DFT results

| crystal | case | functional | remark | result |
|---|---|---|---|---|
| interstitial oxygen near the interface between amorphous Al2O3 and the underlying amorphous InGaZn4O7 | amorphous Al2O3 layer, 0.3 Å away from interface 2, bonded to 3 aluminum atom(s) when the charge is 0 and 3 when it is -2 | HISS | one site in one model; the defect moves or rebonds away from this site; not converged with the cell's size; the same calculation in HSE06 missed its lab check | spacing of the (q/q−1) and (q+1/q) charge transition levels, U_eff = ε(q/q−1) − ε(q+1/q), at q = -1 -0.59 eV |
| interface-adjacent O interstitial in the Al2O3/GaN(0001) heterostructure | 0.0 Å into the GaN from interface 2, the N face, (000-1), of GaN against Al2O3, bonded to 3 Ga at charge +2, bonded to 3 Al at charge -2 | TASK | one site in one model; includes a wider rearrangement of the stack; the defect moves or rebonds away from this site; its depth differs with its charge; the same calculation in HSE06 missed its lab check | spacing of the (q/q−1) and (q+1/q) charge transition levels, U_eff = ε(q/q−1) − ε(q+1/q), at q = +1 -0.84 eV |
| substitutional Fe on an Ga site near the amorphous Al2O3/amorphous InGaZnO4 interface | 0.4 Å deep in the a-InGaZnO4 layer measured from interface 2, bonded to 5 O | TASK | one site in one model | spacing of the (q/q−1) and (q+1/q) charge transition levels, U_eff = ε(q/q−1) − ε(q+1/q), at q = 0 2.43 eV |
| near-interface In vacancy at HfO2 on In-terminated InAs(001) | site bound to 2 As and 2 O in InAs, 1.0 Å from interface 2, where its lower cation-terminated (001) face meets HfO2 | TASK | one site in one model; the defect moves or rebonds away from this site; the same calculation in HSE06 missed its lab check | spacing of the (q/q−1) and (q+1/q) charge transition levels, U_eff = ε(q/q−1) − ε(q+1/q), at q = +2 -0.45 eV; spacing of the (q/q−1) and (q+1/q) charge transition levels, U_eff = ε(q/q−1) − ε(q+1/q), at q = +1 0.87 eV; spacing of the (q/q−1) and (q+1/q) charge transition levels, U_eff = ε(q/q−1) − ε(q+1/q), at q = 0 -0.07 eV |
| an In vacancy near the interface of pseudomorphic In0.5Ga0.5As on InP(001) | 6.7 Å into the InP from interface 1, at a site bonded to 4 P | TASK | one site in one model; the defect moves or rebonds away from this site; the same calculation in HSE06 missed its lab check | spacing of the (q/q−1) and (q+1/q) charge transition levels, U_eff = ε(q/q−1) − ε(q+1/q), at q = +2 -0.63 eV; spacing of the (q/q−1) and (q+1/q) charge transition levels, U_eff = ε(q/q−1) − ε(q+1/q), at q = +1 1.33 eV |
| O interstitial in amorphous In-Ga-Zn-O (In:Ga:Zn = 3:1:2) | site hosting a peroxo group at defect charge 0, one O having Zn and In neighbors at 1.93 and 2.44 Å respectively, its partner three In at 2.27, 2.31 and 2.32 Å | DD-PBE0 | a learned potential made the glass; not checked against measurements, and a related check on crystals missed; a single hole may be bound too weakly; one site in one model; includes a lasting rearrangement of the glass; a lower form of another sort isn't counted | effective correlation energy U -0.96 eV |
| near-interface V_O, amorphous Al2O3 on 1L WSe2 | 5.8 Å deep in the a-Al2O3 layer measured from interface 1, bonded to 4 Al | HISS | one site in one model; an unsure charge correction; a lower structure may be missing; the same calculation in HSE06 missed its lab check | spacing of the (q/q−1) and (q+1/q) charge transition levels, U_eff = ε(q/q−1) − ε(q+1/q), at q = +1 -1.44 eV |
| V_Ga near the interface of SiO2 on the polar faces of Al0.25Ga0.75N | 0.8 Å into the Al0.25Ga0.75N from interface 1, the metal face, (0001), of Al0.25Ga0.75N against SiO2, at a site bonded to 3 N + 1 O | DFT-r2SCAN | one site in one model; includes a wider rearrangement of the stack; the same calculation in HSE06 missed its lab check | spacing of the (q/q−1) and (q+1/q) charge transition levels, U_eff = ε(q/q−1) − ε(q+1/q), at q = +1 0.27 eV |
| interstitial H in the Al2O3/Ge(001) interface region | 2.2 Å into the Ge from interface 2, the lower (001) face of Ge against Al2O3, bonded to 1 O at charge +1, bonded to 1 Ge at charge -1 | DFT-r2SCAN | one site in one model; its depth differs with its charge; the same calculation in HSE06 missed its lab check | spacing of the (q/q−1) and (q+1/q) charge transition levels, U_eff = ε(q/q−1) − ε(q+1/q), at q = 0 -1.08 eV |
| O vacancy near the Al2O3/In-terminated InP(001) interface | 5.8 Å into the amorphous Al2O3 from interface 1, the upper cation-terminated (001) face of InP against Al2O3, at a site bonded to 3 Al | HISS | one site in one model; a nearby site is lower; a lower state of another sort isn't counted; not converged with the cell's size; a lower structure may be missing; the same calculation in HSE06 missed its lab check | spacing of the (q/q−1) and (q+1/q) charge transition levels, U_eff = ε(q/q−1) − ε(q+1/q), at q = +1 -0.80 eV |
| substitutional C on the Si site near the SiO2/4H-SiC(11-20) interface | 2.1 Å deep in the a-SiO2 layer measured from interface 2, bonded to 4 O | DFT-r2SCAN | one site in one model; not converged with the cell's size; the same calculation in HSE06 missed its lab check | spacing of the (q/q−1) and (q+1/q) charge transition levels, U_eff = ε(q/q−1) − ε(q+1/q), at q = +1 0.68 eV |
| oxygen vacancy near the a-La2O3/a-SiO2 interface | 2.9 Å deep in the a-La2O3 layer measured from interface 2, bonded to 4 La | DFT-HSE06 | one site in one model; includes a wider rearrangement of the stack; the carrier is trapped on other atoms nearby; not converged with the cell's size; a lower structure may be missing; this method missed its lab check | spacing of the (q/q−1) and (q+1/q) charge transition levels, U_eff = ε(q/q−1) − ε(q+1/q), at q = +1 0.50 eV |
| interstitial O near the interface of amorphous SiO2 on amorphous InGaZnO4 (model 2) | 0.4 Å into the amorphous SiO2 from interface 2, bonded to 2 O at charge +2, bonded to 1 Si + 2 Zn at charge -2 | TASK | one site in one model; includes a wider rearrangement of the stack; the same calculation in HSE06 missed its lab check | spacing of the (q/q−1) and (q+1/q) charge transition levels, U_eff = ε(q/q−1) − ε(q+1/q), at q = 0 -0.22 eV |
| Si vacancy near the SiO2/Si0.75Ge0.25(110) interface (Si0.75Ge0.25 strained to Si) | distance into Si0.75Ge0.25 from interface 1: 6.7 Å, first coordination shell of 2 Ge and 2 Si | HISS | one site in one model; the same calculation in HSE06 missed its lab check | spacing of the (q/q−1) and (q+1/q) charge transition levels, U_eff = ε(q/q−1) − ε(q+1/q), at q = 0 0.75 eV; spacing of the (q/q−1) and (q+1/q) charge transition levels, U_eff = ε(q/q−1) − ε(q+1/q), at q = -1 0.40 eV; spacing of the (q/q−1) and (q+1/q) charge transition levels, U_eff = ε(q/q−1) − ε(q+1/q), at q = -2 0.44 eV |
| a Si vacancy near the interface of SiO2 on Si(111) | 4.7 Å into the Si from interface 2, at a site bonded to 4 Si | DFT-HSE06 | one site in one model; this method missed its lab check | spacing of the (q/q−1) and (q+1/q) charge transition levels, U_eff = ε(q/q−1) − ε(q+1/q), at q = 0 0.95 eV; spacing of the (q/q−1) and (q+1/q) charge transition levels, U_eff = ε(q/q−1) − ε(q+1/q), at q = -1 0.48 eV |
| interstitial H near the interface of HfO2/SiO2 on Si(110) | 6.5 Å into the Si from interface 1, the upper (110) face of Si against SiO2, bonded to 2 Si at charge +1, bonded to 1 Si at charge -1 | TASK | one site in one model; the same calculation in HSE06 missed its lab check | spacing of the (q/q−1) and (q+1/q) charge transition levels, U_eff = ε(q/q−1) − ε(q+1/q), at q = 0 -0.27 eV |
| Si on Hf's site near the interface of monoclinic HfO2(001) on amorphous SiO2 | 0.4 Å into monoclinic HfO2 from interface 2, site bonded to 7 O | TASK | one site in one model; includes a wider rearrangement of the stack; involves a charge at which the stack's own anions bond to each other; the same calculation in HSE06 missed its lab check | spacing of the (q/q−1) and (q+1/q) charge transition levels, U_eff = ε(q/q−1) − ε(q+1/q), at q = +1 -0.39 eV |
| interstitial O near the interface of amorphous Al2O3 on monolayer MoS2 | 5.5 Å into the amorphous Al2O3 from interface 1, bonded to 2 Al + 1 O at charge +1, bonded to 3 Al at charge -2 | HISS | one site in one model; its depth differs with its charge; the same calculation in HSE06 missed its lab check | spacing of the (q/q−1) and (q+1/q) charge transition levels, U_eff = ε(q/q−1) − ε(q+1/q), at q = 0 1.11 eV |
| an O vacancy near the interface of orthorhombic Hf0.5Zr0.5O2(100) on amorphous Al2O3 | 3.3 Å into the orthorhombic Hf0.5Zr0.5O2 from interface 1, at a site bonded to 1 Hf + 2 Zr | HISS | one site in one model; the same calculation in HSE06 missed its lab check | spacing of the (q/q−1) and (q+1/q) charge transition levels, U_eff = ε(q/q−1) − ε(q+1/q), at q = +1 0.52 eV; spacing of the (q/q−1) and (q+1/q) charge transition levels, U_eff = ε(q/q−1) − ε(q+1/q), at q = 0 1.01 eV; spacing of the (q/q−1) and (q+1/q) charge transition levels, U_eff = ε(q/q−1) − ε(q+1/q), at q = -1 -0.05 eV |
| H_i in the interface region of HfO2 on Ga-terminated GaAs(001) | 2.5 Å into the GaAs from interface 2, the lower cation-terminated (001) face of GaAs against HfO2, bonded to 1 As at charge +1, bonded to 1 Ga at charge -1 | DFT-r2SCAN | one site in one model; its depth differs with its charge; the same calculation in HSE06 missed its lab check | spacing of the (q/q−1) and (q+1/q) charge transition levels, U_eff = ε(q/q−1) − ε(q+1/q), at q = 0 -0.33 eV |
| nitrogen vacancy near the a-Al2O3/a-Si3N4 interface | 5.2 Å deep in the a-Si3N4 layer measured from interface 2, bonded to 3 Si | HISS | one site in one model; the same calculation in HSE06 missed its lab check | spacing of the (q/q−1) and (q+1/q) charge transition levels, U_eff = ε(q/q−1) − ε(q+1/q), at q = +1 2.33 eV; spacing of the (q/q−1) and (q+1/q) charge transition levels, U_eff = ε(q/q−1) − ε(q+1/q), at q = 0 -0.28 eV; spacing of the (q/q−1) and (q+1/q) charge transition levels, U_eff = ε(q/q−1) − ε(q+1/q), at q = -1 1.09 eV |
| near-interfacial O_i defect in the Al2O3-on-4H-SiC(0001) structure | 0.4 Å into the amorphous Al2O3 from interface 2, the C face, (000-1), of 4H-SiC against Al2O3, bonded to 1 C + 2 Si at charge +2, bonded to 1 Al + 1 C at charge -2 | HISS | one site in one model; includes a wider rearrangement of the stack; involves a charge that breaks a bond of the interface's own; not converged with the cell's size; the same calculation in HSE06 missed its lab check | spacing of the (q/q−1) and (q+1/q) charge transition levels, U_eff = ε(q/q−1) − ε(q+1/q), at q = 0 2.66 eV; spacing of the (q/q−1) and (q+1/q) charge transition levels, U_eff = ε(q/q−1) − ε(q+1/q), at q = -1 -1.77 eV |
| V_N defect in the interface region of SiO2 on GaN(1-100) | 1.7 Å into the GaN from interface 1, site bonded to 4 Ga | DFT-r2SCAN | one site in one model; the defect moves or rebonds away from this site; includes a wider rearrangement of the stack; the same calculation in HSE06 missed its lab check | spacing of the (q/q−1) and (q+1/q) charge transition levels, U_eff = ε(q/q−1) − ε(q+1/q), at q = 0 -0.95 eV |
| interstitial H near the interface of amorphous Al2O3 on ZnO(11-20) | 1.8 Å from interface 1 in a-Al2O3, bonded to 1 O for q = +1 and to 1 Al for q = -1 | DFT-r2SCAN | one site in one model; not converged with the cell's size; the same calculation in HSE06 missed its lab check | spacing of the (q/q−1) and (q+1/q) charge transition levels, U_eff = ε(q/q−1) − ε(q+1/q), at q = 0 -3.59 eV |